Simulation summary

According to r2SCAN meta-GGA, Y3AgSnS7 [P63] has a per-atom electron population of the occupied S(3p) states of 4.7 and a centroid of the occupied S 3p PDOS (E_VBM = 0) of -2.43 eV.
According to r²SCAN+U, Na3Y2MnO6 [C2/m] has a ΔHf of -2.70 eV per atom.
At the r²SCAN+rVV10 level, YInSnCl6 [P312] shows an E_above_hull of 63 meV/atom, a cohesive energy Ec of 3.83 eV per atom, a ρ_calc of 3.11 g/cm3 and a ΔEf with SOC of -1.783 eV per atom.
At the r2SCAN meta-GGA level, Ca3IrGa3 [C2/m] shows a CIELAB lightness L* of 77, an a* value of -3, a b* of 1 and a colour coordinate C* (CIELAB) of 3.
According to r2SCAN meta-GGA, La3Ir2Zn3 [Cmcm] has a density of electronic states at εF of 0.70 per eV per atom.
At the r²SCAN+rVV10 level, Ba4TeSeS2 [P2/m] shows a per-atom electron population of the occupied Ba(5p) states of 6.0, a centroid of the occupied Ba 5p PDOS (E_VBM = 0) of -12.16 eV, a per-atom electron population of the occupied Te(5s) states of 1.8, a centroid of the occupied Te 5s PDOS (E_VBM = 0) of -9.06 eV, a per-atom electron population of the occupied Te(5p) states of 5.4 and a centroid of the occupied Te 5p PDOS (E_VBM = 0) of -0.77 eV.
At the r2SCAN meta-GGA level, La2Ru12Si7 [P-6] shows a real part of the relative permittivity at 633 nm of 1.4 and an optical dielectric constant (imaginary part, 633 nm) of 25.
According to r2SCAN meta-GGA, Cs3Pb4F12 [Im-3m] has an absorption cross section per unit volume of a small sphere in water from 400 to 700 nm of 0.39 μm²/μm³ and an absorption cross section per unit volume of a small sphere in water from 700 to 1350 nm of 3.1 μm²/μm³.
According to r2SCAN meta-GGA, ScRh3Al2 [P-3m1] (remark: metallic, and in good metals electrons carry most of the heat) has a ratio of bulk modulus to shear modulus of 1.89, a compressional wave velocity of 6.39 km/s, a shear wave velocity of 3.56 km/s, a Debye velocity of 3.96 km/s, a Debye temperature (ΘD) of 486 K and a theoretical minimum κL of 1.3 W/mK.
According to r²SCAN+rVV10, Ag2TcI6 [R-3] has a paramagnetic Curie–Weiss temperature of -153 K.
According to r2SCAN meta-GGA, La5Ir3Al2 [I213] has a stiffness coefficient c11 of 115 GPa, a stiffness coefficient c12 of 53.8 GPa and a stiffness coefficient c44 of 18.1 GPa.
According to r²SCAN+U, RbMgPuBr6 [P-31c] has a theoretical bandgap energy of 1.97 eV.